Computed values

[DFT-r2SCAN] Ca2IrB10 (No. 55): unsigned quadrupole coupling constant (QCC) of Ir = 561 MHz, highest-frequency Ir NQR line = 313 MHz
[r2SCAN+rVV10] CoCrSe2 (No. 25): square root of the per-axis mean-square displacement (MSD) of Co at 0 K = 0.046 Å, square root of the per-axis mean-square displacement (MSD) of Cr at 0 K = 0.045 Å, square root of the per-axis mean-square displacement (MSD) of Se at 0 K = 0.044 Å
[DFT-r2SCAN] Pd6PtAu2 (No. 12), 197Au Mössbauer spectroscopy: gold quadrupole splitting Δ = -0.12 mm/s, Vzz(Au) = -1.12 ×10²¹ V/m², EFG asymmetry parameter η at the Au site = 0.13
[DFT-r2SCAN] LiPdAu2O4 (No. 12): Vzz(Au) = -25.3 ×10²¹ V/m², EFG asymmetry parameter η at the Au site = 0.20
[r2SCAN+rVV10] BaSr2Zn2Ge2 (No. 166): unsigned quadrupole coupling constant (QCC) of Sr = 7.16 MHz, highest-frequency Sr NQR line = 1.19 MHz, Vzz(Zn) = 9.40 ×10²¹ V/m², EFG asymmetry parameter η at the Zn site = 0.00, unsigned quadrupole coupling constant (QCC) of Zn = 27.7 MHz, highest-frequency Zn NQR line = 8.32 MHz
[DFT-r2SCAN] Ba2Pd6AuSi (C2/m): EFG asymmetry parameter η at the Ba site = 0.27, Vzz(Au) = -37.3 ×10²¹ V/m², EFG asymmetry parameter η at the Au site = 0.25
[r2SCAN+rVV10 and r2SCAN] Ba2Ca2BiSbSe (No. 107): polaron effective mass mp* (holes) = 0.94 m_e
[DFT-r2SCAN] Tl3AuO6 (P-1): Vzz(Au) = 9.97 ×10²¹ V/m², EFG asymmetry parameter η at the Au site = 0.53, unsigned quadrupole coupling constant (QCC) of Au = 132 MHz, highest-frequency Au NQR line = 69.0 MHz
[r2SCAN + spin-orbit coupling] CoPd2 (No. 62): magnetocrystalline anisotropy constant = 0.17 MJ/m³, MAE = 0.045 meV per magnetic atom, anisotropy field = 0.56 T, magnetic hardness parameter = 0.60, BH_max limit = 120 kJ/m³
[DFT-HSE06] SnSTe (Te content 75%) (No. 62), statistically disordered mixed crystal: conduction band edge near k = (0, 0.3, 0.24) relative to the VBM = 1.03 eV, conduction band edge near k = (0, 0.32, 0) relative to the VBM = 1.05 eV, conduction band edge near k = (0, 0.49, 0.12) relative to the VBM = 1.12 eV
[r2SCAN+rVV10] Ba2BiInS5 (Cmc21): √⟨u_a²⟩ of Ba at 298 K = 0.092 Å, r.m.s. amplitude of vibration of barium parallel to the b axis at 298 K = 0.111 Å, Ba c-axis RMS displacement at 298 K = 0.111 Å, √⟨u_a²⟩ of Bi at 298 K = 0.101 Å, r.m.s. amplitude of vibration of bismuth parallel to the b axis at 298 K = 0.101 Å, Bi c-axis RMS displacement at 298 K = 0.107 Å
[r2SCAN with HSE06 band edges] Cd3(AsO4)2 (P21/c), interstitial Cd (remark: further charges may be stable): (+/0) level relative to the valence band maximum = 3.47 eV
[DFT-r2SCAN] Cs6Au4H (No. 128), 197Au Mössbauer spectroscopy: gold quadrupole splitting Δ = -1.69 mm/s, Vzz(Au) = -15.3 ×10²¹ V/m², EFG asymmetry parameter η at the Au site = 0.49
[r2SCAN + spin-orbit coupling] GdI2 (P63/mmc): orbital moment per Gd atom (M ∥ c) = -0.033 Bohr magnetons, orbital moment per I atom (M ∥ c) = 0.004 Bohr magnetons, Gd orbital moment for magnetization along the a axis = -0.016 Bohr magnetons, I orbital moment for magnetization along the a axis = 0.003 Bohr magnetons
[r2SCAN+U] EuAg4Sb2 (R-3m): ΘCW = 6.3 K
[r2SCAN + spin-orbit coupling] NbMnPd6 (No. 123): orbital moment per Mn atom (M ∥ c) = 0.014 Bohr magnetons, Mn orbital moment for magnetization along the a axis = 0.013 Bohr magnetons
[DFT-r2SCAN] HfRuIr2 (No. 123): unsigned quadrupole coupling constant (QCC) of Ru = 17.5 MHz, highest-frequency Ru NQR line = 5.26 MHz, Vzz(Ir) = 6.55 ×10²¹ V/m², EFG asymmetry parameter η at the Ir site = 0.84, unsigned quadrupole coupling constant (QCC) of Ir = 129 MHz, highest-frequency Ir NQR line = 71.8 MHz
[DFT-r2SCAN] LaIrZn (No. 62): Vzz(Ir) = -21.3 ×10²¹ V/m², EFG asymmetry parameter η at the Ir site = 0.78
[HSE06 + spin-orbit coupling] SnAs4Se7 (P-3m1), electrons: largest ratio of power factor to scattering time at 300 K with a thermopower of at least 100 μV/K in magnitude = 2.2 ×10¹⁰ W/(m K² s)
[DFT-r2SCAN] AcPd4H6 (No. 1): energy of the lowest-lying plasmon = 21.16 eV, width of the hyperbolic region = 0.07 eV
[r2SCAN+rVV10 and r2SCAN] Au2In2Se3S (No. 5): e⁻ polaron eff. mass = 0.55 m_e
[DFT-r2SCAN] Ca5Sn2As (No. 140): distance between nearest tin atoms = 2.88 Å, Ca–Sn nearest-neighbor distance = 3.16 Å, Ca–As nearest-neighbor distance = 3.34 Å
[r2SCAN + spin-orbit coupling] MnPd5Au6 (No. 65): Mn orbital moment for magnetization along the a axis = 0.014 Bohr magnetons, orbital magnetic moment of manganese with spins along the b axis = 0.014 Bohr magnetons
[DFT-r2SCAN] Hf4VIr3 (No. 139): Vzz(Hf) = -5.78 ×10²¹ V/m², EFG asymmetry parameter η at the Hf site = 0.31, unsigned quadrupole coupling constant (QCC) of Hf = 471 MHz, highest-frequency Hf NQR line = 100 MHz